DFT results

Compound  System  Functional  Remark  Isotropic ⁷⁵As hyperfine coupling a [MHz]  Axial ⁷⁵As hyperfine coupling b (A∥ = a + 2b) [MHz]
AsGa  Ga<sub>As</sub>–Ga<sub>As</sub> complex, charge +1, spin 1/2, about Cs symmetry, nucleus: As with 4 Ga at 2.44 to 2.47 Å, 4.18 Å from the atom with the most spin, mean of 2 alike  PBEsol on HSE06 geometries  the ground state is unsure; the isotropic part lacks core polarization; in a test radical the isotropic part was over 25% off the all-electron value  17.4  17.6
Ge  As<sub>Ge</sub>–Va<sub>Ge</sub> complex, at the measured lattice, charge -2, spin 1/2, about Cs symmetry, nucleus: As with 3 Ge at 2.47 to 2.48 Å, part of the defect, 3.52 Å from the atom with the most spin  DD-PBE0 on HSE06 geometries  probably depends on the cell's size; sensitive to the k-mesh; the isotropic part lacks core polarization  -6.51  0.98
GaN  As<sub>N</sub>–Be<sub>Ga</sub> complex, charge 0, spin 1/2, about Cs symmetry, nucleus: As with 1 Be at 2.28 Å and 3 Ga at 2.29 to 2.30 Å, part of the defect and with the most spin  HSE06  the isotropic part lacks core polarization; in a test radical the isotropic part was over 25% off the all-electron value  203  197